DFT results

Within SevenNet-l3i5 (machine-learned potential), KCuH₂O₂ in No. 38 is found to have a lowest optical phonon at the zone centre (negative if imaginary) of -503.2 cm⁻¹.

LiBGeO₄ in No. 82 was studied in SevenNet-0 (machine-learned potential), where its lowest optical phonon at the zone centre (negative if imaginary) equals 217.2 cm⁻¹.

Within PET-OMat-S (machine-learned potential), FeMn₂Ni in No. 10 is found to have a lowest optical phonon at the zone centre (negative if imaginary) of 107.8 cm⁻¹.

CdHgSSe in No. 156 (under uniaxial strain of -0.8% in the [0001] direction) was studied in Stillinger-Weber (force field), where its lowest optical phonon at the zone centre (negative if imaginary) equals 64.92 cm⁻¹.

Within MACE-MPA-0 (machine-learned potential), PdNi3Ge2Si2 in Pm is found to have a lowest optical phonon at the zone centre (negative if imaginary) of 107.6 cm⁻¹.

Lu₂O₃ in No. 160 was studied in r²SCAN, where its lowest optical phonon at the zone centre (negative if imaginary) equals 77.78 cm⁻¹.

Within SevenNet-l3i5 (machine-learned potential), InAlCuO₄ in No. 160 is found to have a lowest optical phonon at the zone centre (negative if imaginary) of 83.24 cm⁻¹.

MgZnSn2O6 in R3 (at 4 GPa) was studied in GGA-PBEsol, where its lowest optical phonon at the zone centre (negative if imaginary) equals 134.8 cm⁻¹, its mean electronic relative permittivity equals 4.254, its long-wavelength refractive index (mean over directions) equals 2.062 and its birefringence (extraordinary less ordinary index) equals -0.079.

Within SevenNet-l3i5 (machine-learned potential), NbW in No. 65 is found to have a lowest optical phonon at the zone centre (negative if imaginary) of 122.3 cm⁻¹.

2H delafossite CuInO₂ was studied in DFT-LDA, where its lowest optical phonon at the zone centre (negative if imaginary) equals 37.20 cm⁻¹.

Sc₂TaVO₈ in No. 82 was studied in PET-MAD-S 1.6 (machine-learned potential), where its lowest optical phonon at the zone centre (negative if imaginary) equals 90.29 cm⁻¹.

Within GGA-PBE, alpha-BeSO₄ is found to have a lowest optical phonon at the zone centre (negative if imaginary) of 163.9 cm⁻¹ and a mean electronic relative permittivity of 2.368.

α-quartz SiO2 in P3221 (+3.6% biaxial strain in the (0001) plane) was studied in GGA-PBEsol, where its lowest optical phonon at the zone centre (negative if imaginary) equals 98.02 cm⁻¹, its mean electronic relative permittivity equals 2.392, its long-wavelength refractive index (mean over directions) equals 1.547 and its birefringence (extraordinary less ordinary index) equals -0.003. Experimentally, unstrained SiO2 (quartz, P3121) has a refractive index of 1.5442 (at 589 nm, 293 K) and a size of the birefringence of 0.009 (approximate value). Experimentally, unstrained SiO2 (α-quartz, P3121) has an electronic permittivity of 2.4.

ordered Cd₀.₅Zn₀.₅O in No. 156 (biaxial ε∥ = -2.4%, (0001) plane) was studied in GGA-PBE, where its lowest optical phonon at the zone centre (negative if imaginary) equals 63.78 cm⁻¹.

Zn4ZrN2As2 in P4/mmm was studied in MACE-MPA-0 (machine-learned potential), where its lowest optical phonon at the zone centre (negative if imaginary) equals 31.11 cm⁻¹.

Within MACE-MPA-0 (machine-learned potential), Li₂TaNbO₆ in No. 148 ((0001) biaxial strain, ε∥ = +3%, ε⊥ = 0) is found to have a lowest optical phonon at the zone centre (negative if imaginary) of -147.0 cm⁻¹.

Within SevenNet-l3i5 (machine-learned potential), CaPbTi₂O₆ in No. 25 (remark: doubtful: it relaxed to a cell whose proportions differ from the given one's by over 8%) is found to have a lowest optical phonon at the zone centre (negative if imaginary) of 69.69 cm⁻¹.

An isolated sheet of PbSe (uniaxially strained in-plane by +1%, normal to a shortest lattice vector) was studied in GFN1-xTB (tight binding), where its lowest optical phonon at the zone centre (negative if imaginary) equals 41.95 cm⁻¹.

trigonal Te in No. 152 was studied in PBE+D3(BJ), where its lowest optical phonon at the zone centre (negative if imaginary) equals 80.40 cm⁻¹.

Within PET-MAD-S 1.6 (machine-learned potential), GaAlPSb in No. 25 is found to have a lowest optical phonon at the zone centre (negative if imaginary) of 80.11 cm⁻¹.

Within PBE+D3(BJ), Y₂Te₂S in No. 166 is found to have a lowest optical phonon at the zone centre (negative if imaginary) of 53.05 cm⁻¹.

Within PET-OMAD-S (machine-learned potential), HgCdSTe in No. 156 (under uniaxial strain of +1.5% in the [112̄0] direction) is found to have a lowest optical phonon at the zone centre (negative if imaginary) of 20.40 cm⁻¹.

ZnSiN₂ in No. 160 (biaxial ε∥ = +1.6%, (0001) plane) was studied in PET-OMAD-S (machine-learned potential), where its lowest optical phonon at the zone centre (negative if imaginary) equals 165.9 cm⁻¹.

Ni₂Pd in No. 187 was studied in EAM (force field), where its lowest optical phonon at the zone centre (negative if imaginary) equals 45.70 cm⁻¹.